MgHg3Se2Te2 in Cmm2 by r²SCAN -> E$_{f}$ -0.46 eV atom⁻¹